Computed values

| Formula | Symmetry | Theory | Result |
|---|---|---|---|
| ordered HfCoIrGa0.5Al0.5 | P-4m2 | r2SCAN meta-GGA | shear modulus 84.5 GPa; Young's modulus 222 GPa; Poisson ratio 0.31; density 13.4 g/cm³; hydrostatic bulk modulus 197 GPa; universal anisotropy index 0.42 |
| Cu5MnBr12 | C2/m | r2SCAN+U+rVV10 | volume 25.2 Å³ per atom |
| U2NiSb4 | P-4m2 | r2SCAN+rVV10 | nearest neighbours (Ni–Sb) 2.51 Å; nearest neighbours (U–Ni) 3.04 Å; nearest neighbours (Sb–Sb) 3.06 Å |
| La4SbSeS2 | P2/m | r2SCAN+rVV10 | unscreened plasma energy of free electrons 3.02 eV; least unscreened plasma energy over polarisations 2.76 eV; lowest plasmon 11.31 eV; sunlight absorbed by an opaque piece 55 %; daylight through a 10 nm film 64 %; width of hyperbolic range 0.00 eV |
| LaPdCu | P-6m2 | r2SCAN meta-GGA | mean interband ε2 from 800 to 2500 nm 31 |
| Mg2Ni3In2 | R3m | r2SCAN meta-GGA | width of hyperbolic range 0.00 eV; mean interband ε2 from 800 to 2500 nm 35 |
| zinc succinate | C2 | r2SCAN meta-GGA | electrons per atom (filled shells, O 2p) 4.8; band centre from the valence band top (filled shells, O 2p) -2.90 eV |
| BaCu2Si3 | Cmcm | r2SCAN meta-GGA | unscreened plasma energy of free electrons 3.69 eV; least unscreened plasma energy over polarisations 2.80 eV; lowest plasmon 13.52 eV; sunlight absorbed by an opaque piece 47 %; daylight through a 10 nm film 27 %; width of hyperbolic range 0.00 eV |
| ScCo2NiC | P4/mmm | r2SCAN meta-GGA | mean interband ε2 from 800 to 2500 nm 17 |
| C15H18O2 | P-1 | r2SCAN+rVV10 | energy above hull 145 meV/atom; cohesive energy 4.83 eV/atom; density 1.22 g/cm³ |
| strontium metaborate | P21/c | r2SCAN meta-GGA | elastic constant (C46) -29.3 GPa |
| Zr3Zn4Sn2 | C2/m | r2SCAN meta-GGA | calculated band gap with spin-orbit coupling 0.00 eV |
| K6Cu2O5 | C2/m | r2SCAN+U | nearest neighbours (Cu–O) 1.85 Å; nearest neighbours (K–O) 2.57 Å |
| Ba2Pd6SiAs | R-3m | r2SCAN meta-GGA | wavelength (dip in reflectance) 660 nm; reflectance (dip in reflectance) 43 % |
| niobium(III) iodide | C2/m | r2SCAN+rVV10 | mean Bader charge (Nb) 1.39 e; mean Bader charge (I) -0.46 e |
| Co3(PO4)2·H2O | P21/c | r2SCAN+U | largest spin moment within a sphere 2.62 μB; mean spin splitting in the top 1 eV of filled states 0.010 eV; mean spin splitting in the bottom 1 eV of empty states 0.003 eV |